DFT results

[r2SCAN meta-GGA] wurtzite-stannite Cu2CdGeS4(010) slab (space group Pmn21): surface formation energy = 0.24 J/m²
[r2SCAN meta-GGA] tetragonal YPt2Zn4 (space group P42/mnm): r.m.s. velocity on the Fermi surface = 7.03 10⁵ m/s, plasma frequency along the a axis = 4.60 eV, plasma frequency ωp along b = 4.60 eV, plasma frequency along the c axis = 5.91 eV